r2SCAN predicts that layered hexagonal (held flat) GaN with Zr on 12.5% of the cation sites and compensating vacancies on 4.17% of the cation sites (stress-free, one quasi-random Ga40Zr6N48 cell) (remark: not checked against measurements) has a total energy relative to the wurtzite structure of 315.8 meV per formula unit. r2SCAN gives sphalerite-type AlN with 12.5% Zn occupancy of the cation sites and a compensating vacancy fraction of 4.17% on the N sites (relaxed lattice parameters and positions (zero stress), one Al42Zn6N46 SQS, no configurational averaging) (remark: not checked against measurements) a total energy relative to the wurtzite structure of 72.0 meV per formula unit.